Simulation summary

According to r2SCAN meta-GGA, rhombohedral V3Mo2 (space group R-3m) has a cell length a of 4.245 Å and a c of 13.57 Å.

At the MACE-MPA-0 (machine-learned potential) level, orthorhombic ordered Mg0.5Zn0.25Hg0.25Se0.5Te0.5 (space group Amm2) shows a bulk modulus of 40 GPa.

At the DFT (PBEsol) level, a (010)-oriented monoclinic ordered Mg0.5Cd0.5S surface (space group Cm) (slab thickness = 8.1 Å) shows a surface formation energy of 0.53 J/m2.

According to HLE16, monoclinic HfMnO4 (space group P2/c) (remark: not the ground state) has a maximum spin magnetic moment on a single atom of 3.444 Bohr magnetons.

At the r2SCAN+D3(BJ)-ATM+SOC level, HgZn2SSe2 (space group Imm2) shows a calculated direct band gap of 0.798 eV.

According to r2SCAN+rVV10, a (110)-oriented cubic YPdNiIn surface (space group F-43m) (slab thickness = 4.6 Å) has an electronic density of states near the Fermi level (within about 0.2 eV) of 0.532 states/eV per atom.

According to DFT (PBEsol), the Rh_Co defect (11-fold site) in hexagonal CaCo6As4 (space group P-6m2) (1 in every 18 substituted) has a substitution energy E_sub of -0.34 eV.

At the r2SCAN meta-GGA level, a neutral C interstitial in TaMo3Ge4Si4 (space group Pm) (24-atom cell) shows a largest displacement of a host atom of 0.630 Å.

According to r2SCAN meta-GGA, the Sn_In defect in tetragonal ScZr9In2 (space group P4/mmm) (1 in every 4 substituted) has an electronic density of states near the Fermi level (within about 0.4 eV) of 1.076 states/eV per atom.

At the HSEsol level, a (100)-oriented orthorhombic ordered In0.8Ga0.2N surface (space group Imm2) (slab thickness = 6.9 Å) shows an ionization energy of 5.88 eV.

At the r2SCAN meta-GGA level, a (010)-oriented monoclinic Y2Cr2C3 surface (space group C2/m) (slab thickness = 5.0 Å) shows an electronic density of states near the Fermi level (within about 0.2 eV) of 0.417 states/eV per atom.

At the BLYP level, the neutral V_In defect (next to 3 Ag, 3 Au and 6 In) in monoclinic Au5Ag4In3 (space group Cm) (36-site supercell, all Δμ = 0 relative to the elemental phases) (remark: doubtful: it includes the strain energy of another functional's geometry) shows a defect formation enthalpy ΔHf of -0.59 eV.

According to DFT (PBEsol), a neutral C interstitial in WPt12 (space group Im-3) (26-atom cell, W-rich) has a defect formation enthalpy ΔHf of 1.77 eV.

According to DFT-LDA, the Zr_Nb defect (8-fold site) in rhombohedral Nb3Ru4In (space group R-3m) (1 in every 12 substituted) has an electronic density of states near the Fermi level (within about 0.4 eV) of 0.976 states/eV per atom.

At the vdW-DF3-opt2 level, a (100)-oriented tetragonal MgPt2Al surface (space group I4/mmm) (slab thickness = 4.1 Å) (remark: doubtful: it includes the strain energy of another functional's geometry) shows a surface formation energy of 1.51 J/m2.

According to PBEsol+U, hexagonal LiNbTe2 (space group P6_3/mmc) has a calculated largest energy gap near the Fermi level of 0.484 eV and a calculated E_LUMO − E_HOMO of 0.484 eV.

At the PET-OMat-S (machine-learned potential) level, triclinic HfTi5Te18 (space group P1) (remark: doubtful: it includes the strain energy of another functional's geometry) shows an E_form of -0.51 eV atom⁻¹.

According to DFT (PBEsol), the neutral Fe_Ni defect in tetragonal FeCoNi2 (space group P4/mmm) (cell size N_atoms = 32) has an electronic density of states near the Fermi level (within about 0.4 eV) of 0.885 states/eV per atom, a spin polarization near the Fermi level of -41.34 %, a net spin magnetization integrated over the cell of 45.73 Bohr magnetons and a maximum spin magnetic moment on a single atom of 2.717 Bohr magnetons.

According to OFR2, Ta2Se (space group P4/nmm) has an electronic density of states near the Fermi level (within about 0.4 eV) of 0.591 states/eV per atom.

At the HISS level, the (010) surface of CdZnSeTe (space group Cc) (17.2 Å film) shows a calculated direct band gap of 2.440 eV.

According to HSE06 hybrid DFT, YbAu2Si2 (space group I4/mmm) has a calculated band gap of 0.00 eV.

At the r2SCAN meta-GGA level, the As_S defect (site 2 of 6) in triclinic AgP2BiS6 (space group P-1) (1 in every 24 substituted) shows a substitution energy E_sub of 1.48 eV.

According to HSE06 hybrid DFT, the Zr_Ca defect (site 2 of 3) in tetragonal ordered Sr0.5Ca2.5Mg2 (space group P4/mmm) (1 in every 20 substituted) (remark: doubtful: it includes the strain energy of another functional's geometry) has a substitution energy E_sub of 1.60 eV.

According to DFT (PBEsol), a (110)-oriented tetragonal V4MoPt5 surface (space group P4/mmm) (slab thickness = 7.6 Å) has a work function Φ of 4.87 eV.